r2SCAN predicts that AgCrSnS4 in Imma has a Cr–S nearest-neighbor distance of 2.44 Å, an Ag–S nearest-neighbor distance of 2.46 Å and a Sn–S nearest-neighbor distance of 2.55 Å.
r2SCAN gives ilmenite CdSnO3 in R-3 a max. phonon frequency of 628 cm⁻¹, a mean vibrational frequency of 328 cm⁻¹, a T_D derived from the average phonon frequency of 629 K, a widest gap in the phonon density of states of 54 cm⁻¹, a ZPVE of 61.0 meV/atom and a mass-specific isochoric heat capacity at 298 K of 0.353 kJ/(kg K).
r2SCAN gives Cr5SnSe8 in Cm (remark: without LO-TO splitting) an ω_max(Γ) of 285 cm⁻¹.
r2SCAN predicts that olivine-type NaLuGeO4 has a static relative permittivity of 8.3.